Formula, Case, Functional, Remark, Result
"W(110)-(2×1)-O (0.5 ML, threefold hollow sites)", "reaction MoCl5 → MoCl4* + Cl*, supercell area 1.13 nm², p_gas = 10 Pa", transition-state theory on r2SCAN+rVV10, this method missed its lab check on sticking probabilities; an upper limit; no saddle was found, log10 of the reaction probability per surface collision at 250 °C 0.0
bare Cu(110), "HfCl4 adsorbed on a full inhibitor layer of (dimethylamino)trimethylsilane (bound by SiMe3(NMe2) → SiC5H14N* + ½ H2; 1.9 per nm²), less one molecule per cell,, 1.08 nm² cell, gas at 10 Pa", transition-state theory on rev-vdW-DF2//r2SCAN+rVV10, "not checked against measurements; the inhibitors move aside, over an unknown barrier; with estimated vibrations", "lg θ_eq for molecular adsorption at 250 °C, with no reactions considered 0.0"
bare TiN(100) surface, "reaction MoO2Cl2 → MoO2Cl2* (between the inhibitors) at a full inhibitor layer of 2,2,6,6-tetramethyl-3,5-heptanedione (enol) (bound by Hthd → C11H19O2* + ½ H2; 1.7 per nm²), supercell area 1.78 nm², p_gas = 10 Pa", transition-state theory on r2SCAN+rVV10, "not checked against measurements; from a constrained structure, not a true saddle; its electronic state is in doubt; the adsorbed precursor is ionized, so this holds only at about one per cell; the top may be a constrained point on the way into the layer; with estimated vibrations", "log₁₀ of the net reaction rate per surface site (s⁻¹) at 250 °C, side reactions ignored 4.2; log₁₀ of the net reaction rate per surface site (s⁻¹) at 400 °C, side reactions ignored 4.2; log₁₀ of the net reaction rate per surface site (s⁻¹) at 550 °C, side reactions ignored 4.1"
Ge(100)-(2×1) with H-Ge-Ge-H surface dimers (one H per dimer atom), "reaction Ge-H* + MoF6 → Ge-MoF5* + HF, 1.28 nm² surface unit cell", r2SCAN+rVV10, this method missed its lab check on barriers; the path was followed in a higher electronic state, E_TS relative to the separated reactants 0.77 eV
amorphous Al2O3 surface bearing 7.2 OH groups per nm², "reaction O-H* + HfCl4 → O-HfCl3* + HCl at a full inhibitor layer of bis(dimethylamino)dimethylsilane (bound by SiMe2(NMe2)2 + H* → SiC4H12N* + C2H7N; 1.8 per nm²), supercell area 1.11 nm², p_gas = 10 Pa", transition-state theory on r2SCAN+rVV10, "not checked against measurements; a lower path may exist; from a constrained structure, not a true saddle; one patch of a glass that a learned potential made; the slab has a lower form; the top may be a constrained point on the way into the layer; with estimated vibrations", "log10 of the forward prefactor in s⁻¹ at 250 °C, with the adsorbed state as the initial state 12.6; log10 of the surface reaction rate constant relative to the adsorbed state, k in s⁻¹, T = 250 °C 1.0"
"amorphous MoO3, OH coverage 4.1 nm⁻² (native MoOx model)", "H2 adsorbed on a full inhibitor layer of butylphosphonic acid (bound by BuPO3H2 + OH* → PC4H10O3* + H2O; 3.4 per nm²), 1.46 nm² surface unit cell", transition-state theory on rev-vdW-DF2//r2SCAN+rVV10, r2SCAN+rVV10 missed its lab check on layers' densities and losses; one patch of a glass that a learned potential made; the reference surface relaxed to a lower form, log10 of the first-order rate constant for molecular desorption in s⁻¹ at 150 °C 12.8; log10 of the first-order rate constant for molecular desorption in s⁻¹ at 250 °C 12.8; log10 of the first-order rate constant for molecular desorption in s⁻¹ at 350 °C 12.8; log10 of the first-order rate constant for molecular desorption in s⁻¹ at 450 °C 12.7
clean (0001) surface of ruthenium, "HfCl4 adsorbed on a full inhibitor layer of imidazole (bound by imidazole → C3H3N2* + ½ H2; 4.4 per nm²), 1.57 nm² surface unit cell", optB88-vdW//r2SCAN+rVV10, not checked against measurements, "adsorption energy for molecular (undissociated) adsorption, negative if favorable -1.62 eV"
amorphous HfO2 surface bearing 6.7 OH groups per nm², "reaction HfCl4 → HfCl3* + Cl* at a full inhibitor layer of benzotriazole (bound by benzotriazole + OH* → C6H4N3* + H2O; 4.2 per nm²), less one molecule per cell,, supercell area 1.19 nm², p_gas = 10 Pa", transition-state theory on r2SCAN+rVV10, "not checked against measurements; from a constrained structure, not a true saddle; one patch of a glass that a learned potential made; other bonds change too; the product can fall back, so it assumes a further step that takes 1 s; the top may be a constrained point on the way into the layer; with estimated vibrations", "log₁₀ of the net reaction rate per surface site (s⁻¹) at 150 °C, side reactions ignored 1.5; log₁₀ of the net reaction rate per surface site (s⁻¹) at 250 °C, side reactions ignored -1.1; log₁₀ of the net reaction rate per surface site (s⁻¹) at 350 °C, side reactions ignored -3.1"
Si(100)-(2×1) with H-Si-Si-H surface dimers (one H per dimer atom), "reaction Hf(OiPr)4 → HfC12H28O4(H)* (in which the surface's Si-H bond parts, with what it took from the surface in brackets; Hf(OiPr)4 = tetraisopropoxohafnium), 2.36 nm² surface unit cell", optB88-vdW//r2SCAN+rVV10, not checked against measurements; other bonds change too, ΔE_rxn (separated reactants → adsorbed products) -0.68 eV
"SiOCH model surface of methylated a-SiO2 (2.8 Si-CH3/nm², 1.4 OH/nm²)", "reaction O-H* + CoCp(CO)2 → O-Co(CO)2* + CpH (CoCp(CO)2 = dicarbonyl(cyclopentadienyl)cobalt) at a full inhibitor layer of acetic acid (bound by AcOH + OH* → C2H3O2* + H2O; 0.7 per nm²), supercell area 1.45 nm², p_gas = 10 Pa", transition-state theory on rev-vdW-DF2//r2SCAN+rVV10, not checked against measurements; one patch of a glass that a learned potential made; the slab may have a lower form; with estimated vibrations, "log₁₀ of the net reaction rate per surface site (s⁻¹) at 150 °C, side reactions ignored -22.3; log₁₀ of the net reaction rate per surface site (s⁻¹) at 250 °C, side reactions ignored -18.2; log₁₀ of the net reaction rate per surface site (s⁻¹) at 350 °C, side reactions ignored -15.4"
a-WO3 with 4.1 OH/nm² (W native oxide model), "reaction C4H10O3P* + H2 → BuPO3H2 + H* at a full inhibitor layer of butylphosphonic acid (bound by BuPO3H2 + OH* → PC4H10O3* + H2O; 1.4 per nm²), 1.46 nm² surface unit cell", ωB97M-V//r2SCAN+rVV10, r2SCAN+rVV10 missed its lab check on layers' densities and losses; one patch of a glass that a learned potential made; other bonds change too, ΔE_r for non-interacting reactants going to non-interacting products 2.27 eV; energy cost of desorbing the volatile by-product 1.22 eV
clean (110) surface of molybdenum, "(cyclopentadienyl)indium adsorbed on a full inhibitor layer of aniline (bound by aniline → C6H6N* + ½ H2; 2.6 per nm²), 1.54 nm² surface unit cell", transition-state theory on r2SCAN+rVV10, not checked against measurements; with estimated vibrations, molecular desorption activation energy from the local Arrhenius slope at 250 °C 0.45 eV; log10 of the attempt frequency for molecular desorption in s⁻¹ at 250 °C 16.1; log10 of the first-order rate constant for molecular desorption in s⁻¹ at 150 °C 10.7; log10 of the first-order rate constant for molecular desorption in s⁻¹ at 250 °C 11.7; log10 of the first-order rate constant for molecular desorption in s⁻¹ at 350 °C 12.4
bare W-terminated (0001) surface of WC, "reaction Ru(tmm)(CO)3 → C7H5O3Ru* + H* (by C-H scission; Ru(tmm)(CO)3 = tricarbonyl(trimethylenemethane)ruthenium) at a full inhibitor layer of aniline (bound by aniline → C6H6N* + ½ H2; 3.4 per nm²), less one molecule per cell,, supercell area 0.88 nm², p_gas = 10 Pa", transition-state theory on rev-vdW-DF2//r2SCAN+rVV10, not checked against measurements; the layer has a lower form; with estimated vibrations, "log₁₀ of the net reaction rate per surface site (s⁻¹) at 150 °C, side reactions ignored 4.2; log₁₀ of the net reaction rate per surface site (s⁻¹) at 250 °C, side reactions ignored 4.2; log₁₀ of the net reaction rate per surface site (s⁻¹) at 350 °C, side reactions ignored 4.1"
"disordered RuO2 layer on Ru(0001), with 3.8 OH per nm² (a model of ruthenium's native oxide)", "reaction Ru(EtCp)2 → C14H17Ru* + H* (by C-H scission; Ru(EtCp)2 = bis(ethylcyclopentadienyl)ruthenium) at a full inhibitor layer of bis(dimethylamino)dimethylsilane (bound by SiMe2(NMe2)2 + H* → SiC4H12N* + C2H7N; 1.9 per nm²), 1.57 nm² cell", r2SCAN+rVV10, an unconfirmed saddle; one patch of a glass that a learned potential made, atoms-in-molecules (AIM) charge of the reacting Ru atom at the transition state 1.27 e; atoms-in-molecules (AIM) charge of the reacting O atom at the transition state -1.05 e; atoms-in-molecules (AIM) charge of the reacting C atom at the transition state -0.20 e; atoms-in-molecules (AIM) charge of the reacting H atom at the transition state 0.52 e
wurtzite ZnO(0001) surface hydroxylated with 5.6 OH/nm² at bridging sites, "reaction O-H* + Ru(EtCp)2 → O-Ru(EtCp)* + EtCpH (Ru(EtCp)2 = bis(ethylcyclopentadienyl)ruthenium) at a full inhibitor layer of (dimethylamino)trimethylsilane (bound by SiMe3(NMe2) + H* → SiC3H9* + C2H7N; 2.8 per nm²), 1.44 nm² surface unit cell", r2SCAN+rVV10, "not checked against measurements; from a constrained structure, not a true saddle; the polar slab has an unscreened field", "E_TS relative to the separated reactants 4.39 eV; energy barrier with respect to the adsorbed state 4.90 eV; shift of the transition-state energy by the inhibitor, inhibited less uninhibited surface, each at its best site 3.63 eV"
"amorphous Ta2O5 with 4.7 OH per nm², carrying the product of O-H* + MoO2Br2 → O-MoO2Br* + HBr", "H2 adsorbed, 1.27 nm² surface unit cell", rev-vdW-DF2//r2SCAN+rVV10, not checked against measurements; one patch of a glass that a learned potential made; the precursor's own reaction is doubtful; the reference surface relaxed to a lower form; the slab has a lower form, "adsorption energy for molecular (undissociated) adsorption, negative if favorable -0.10 eV"
hydroxylated hexagonal La2O3(0001) slab with a surface OH concentration of 10.0 nm⁻², "reaction [C4H9S]* + Ru(EtCp)2 → EtCp* + [C4H9S]Ru(EtCp) (Ru(EtCp)2 = bis(ethylcyclopentadienyl)ruthenium) at a full inhibitor layer of butanethiol (bound by BuSH + OH* → C4H9S* + H2O; 5.8 per nm²), less one molecule per cell,, supercell area 1.20 nm², p_gas = 10 Pa", transition-state theory on rev-vdW-DF2//r2SCAN+rVV10, "not checked against measurements; from a constrained structure, not a true saddle; other bonds change too; the slab has a lower form; the surface has many forms, and lower ones may exist; with estimated vibrations", "Arrhenius E_a of the reaction from the adsorbed state at 250 °C 6.54 eV; log10 of the surface reaction rate constant relative to the adsorbed state, k in s⁻¹, T = 250 °C -50.2; log10 of the reaction probability per surface collision at 250 °C -62.5"
"Si(100)-(2×1), with one H on each dimer atom versus amorphous SiO2 with 4.1 OH per nm²", "initial uptake of bis(acetylacetonato)dicarbonylruthenium with no inhibitor, precursor at 10 Pa", transition-state theory on ωB97M-V//r2SCAN+rVV10 (no better than guessing on published processes), "r2SCAN+rVV10 missed its lab check on sticking probabilities; first steps on ideal surfaces, not a film's selectivity; one patch of a glass that a learned potential made; the limits are for a further step that takes 1 s or no time; the slab has a lower form; this approach missed its lab check on selectivity; uptake on H-terminated Si may be too low; uptake on SiO2 is rough", "lower-bound log10 uptake selectivity (rate on H-terminated Si over rate on SiO2) at 150 °C -11.3; log10 uptake rate ratio (H-terminated Si/SiO2, 150 °C, upper bound) -6.7"
w-CoO(0001) with a bridging OH density of 5.7 × 10¹⁴ cm⁻² (Co native oxide model), "H2O adsorbed on a full inhibitor layer of ethanol (bound by EtOH + OH* → C2H5O* + H2O; 5.7 per nm²), supercell area 1.40 nm², p_gas = 10 Pa", transition-state theory on r2SCAN+rVV10, this method missed its lab check on layers' densities and losses; includes a rearrangement of the surface; the reference surface relaxed to a lower form, "lg θ_eq for molecular adsorption at 250 °C, with no reactions considered -5.5"
"amorphous Si2N2O substrate exposing 1.7 NH2, 3.4 OH and 3.4 NH sites per square nanometer", "bis(ethylbenzene)molybdenum adsorbed, 1.18 nm² surface unit cell", transition-state theory on HSE06-D3(BJ)//r2SCAN+rVV10, not checked against measurements; one patch of a glass that a learned potential made; the slab has a lower form, molecular desorption activation energy from the local Arrhenius slope at 250 °C 0.96 eV; log10 of the first-order rate constant for molecular desorption in s⁻¹ at 150 °C 6.5; log10 of the first-order rate constant for molecular desorption in s⁻¹ at 250 °C 8.7; log10 of the first-order rate constant for molecular desorption in s⁻¹ at 350 °C 10.2; log10 of the first-order rate constant for molecular desorption in s⁻¹ at 450 °C 11.2
clean (0001) surface of cobalt, "reaction HfCl4 → HfCl3* + Cl* at a full inhibitor layer of trimethoxy(propyl)silane (bound by Si(nPr)(OMe)3 → SiC6H15O3* + ½ H2; 1.4 per nm²), less one molecule per cell,, 1.47 nm² surface unit cell", r2SCAN+rVV10, "not checked against measurements; from a constrained structure, not a true saddle", "E_TS relative to the separated reactants -2.28 eV; energy barrier with respect to the adsorbed state 0.07 eV; shift of the transition-state energy by the inhibitor, inhibited less uninhibited surface, each at its best site -0.21 eV"
"hydroxylated monoclinic ZrO2(-111), with 4.5 bridging OH per nm², carrying the product of O-H* + RuCpEt(CO)2 → O-RuEt(CO)2* + CpH", "reaction RuEt(CO)2* + H2 → RuH(CO)2* + C2H6, 1.33 nm² cell, gas at 10 Pa", transition-state theory on rev-vdW-DF2//r2SCAN+rVV10, not checked against measurements; a higher saddle may lie on the way; the reference surface relaxed to a lower form, "log₁₀ of the net reaction rate per surface site (s⁻¹) at 150 °C, side reactions ignored -6.0; log₁₀ of the net reaction rate per surface site (s⁻¹) at 250 °C, side reactions ignored -4.5; log₁₀ of the net reaction rate per surface site (s⁻¹) at 350 °C, side reactions ignored -3.4; log₁₀ of the net reaction rate per surface site (s⁻¹) at 450 °C, side reactions ignored -2.7"